When an O atom (bonded to 2 In and 1 Zn at 2.05 to 2.14 Å) in amorphous InGaZnO4 generated with a cooling rate of 270 K/ps (pristine, quenched model 4) is calculated with LAK on r²SCAN geometries (remark: such values missed their lab check; a learned potential made the glass), the ¹⁷O QCC (C_Q) is 4.20 MHz.